DFT results

Formula, Symmetry, Method, Remark, Mean density of states in a window of roughly ±0.2 eV centred on EF [states/eV per atom]
tetragonal Ga5NSb4, P4/mmm, DFT-LDA, doubtful, 0.412